Calculated properties

r2SCAN+rVV10 gives monoclinic (P21/c) ZrO2 with Y on 6.25% of the cation sites and compensating vacancies on 1.56% of the O sites (clamped to the polar phase's (001) plane at +1% biaxial strain, in its own lowest orientation, one quasi-random Zr30Y2O63 cell) a mean atomic charge of Y from Bader analysis of 2.25 e, a mean atomic charge of Zr from Bader analysis of 2.68 e and a mean atomic charge of O from Bader analysis of -1.35 e.
r2SCAN+rVV10 predicts that polar orthorhombic (Pca21) Hf$_{0.5}$Zr$_{0.5}$O$_2$ with Y on 6.25% of the cation sites and compensating vacancies on 1.56% of the O sites ((001) film, biaxial strain ε = -1%, one quasi-random cation arrangement in a Hf$_{15}$Zr$_{15}$Y$_2$O$_{63}$ cell) has a mean atomic charge of Y from Bader analysis of 2.23 e, a mean atomic charge of Hf from Bader analysis of 2.72 e, a mean atomic charge of Zr from Bader analysis of 2.68 e and a mean atomic charge of O from Bader analysis of -1.36 e.